trigonal Mg2Sb4SiI8(11-20) surface [P3m1]; r²SCAN+rVV10; surface energy: 0.38 J/m2
orthorhombic Hf3GeSi5(101) surface [F222]; r2SCAN; work function: 4.84 eV
CuGa2AsTe2 [I-4m2]; the study of doping limits (r²SCAN+rVV10, against HSE06's band edges); n-type doping limit below the conduction-band bottom: 0.39 eV; p-type doping limit above the valence-band top: -0.37 eV
orthorhombic Nb2AuN [Cmcm]; PBEsol; bulk modulus: 233 GPa
rhombohedral Ge2SiN4 [R-3]; r2SCAN; formation energy: -0.54 eV/atom
MgB3O3(OH)5·5H2O [P-1]; r²SCAN+rVV10; net magnetic moment: 0.00 μB/atom
tetragonal Ba8Hf6O19 [P4/mmm]; r2SCAN; volume: 16.2 Å³/atom
monoclinic Bi2Te3 [C2/m]; r²SCAN+rVV10; net magnetic moment: 0.00 μB/atom
tetragonal Ca2CuAlO4 [P4/mmm]; r2SCAN; volume: 12.6 Å³/atom
In7AlAs8 [F-43m]; HSE06; computed band gap: 0.70 eV
triclinic Ba31O30(OH)Br [P1]; PBE0; energy above competing phases: 23 meV/atom
rhombohedral Al4SiCN4 [R3m]; HSEsol; net magnetic moment: 0.00 μB/atom